DFT results

Si(100)-(2×1), with one H on each dimer atom, after adding 2.5 HCl per nm², one impact of a neutral 25 eV Ar atom, incident along the normal, on a line that passes 0.89 Å from H 0.8 Å below the top and 0.40 Å from Si 2.1 Å below the top, slab at 0 K by r2SCAN molecular dynamics (remark: one trajectory, not a mean) -> greatest recoil energy of any of the slab's Cl atoms 0.41 eV